Q: What does HISS give for an O vacancy plus added NH near the interface between amorphous HfO2 and the amorphous In2O3 beneath it (6.5 angstroms inside the In2O3 (amorphous) from interface 1) (remark: one site in one model; the glass itself may hold the carrier; the passivant doesn't stay bonded at the defect; the same calculation in HSE06 missed its lab check)?
A: The transition level above valence band of amorphous In2O3 (+2/0) is 2.00 eV.